{"compound": "In2Sb4Se4Te5", "space_group": "Cm, No. 8", "system": "sheet, 2-layer slab", "method": "PBEsol+D3(BJ)", "calculated energy band gap [eV]": 0.25}
{"compound": "RuRh8", "system": "(100) film, thickness ≈ 8 Å, indexed as {110} in the underlying cubic cell, Au substituted for the outermost Rh", "method": "DFT-HSE06", "calculated energy band gap [eV]": 0.00}